Calculated properties

| compound | system | functional | remark | shortest bond from adsorbate C to surface Ru [Å] |
|---|---|---|---|---|
| tricarbonyl(1,3-cyclohexadiene)ruthenium adsorbed on bare Ru(0001) | molecular adsorbate, areal density 0.99 nm⁻² | vdW-DF2 | at best metastable, as a reacted form is lower in r2SCAN+rVV10 | 2.06 |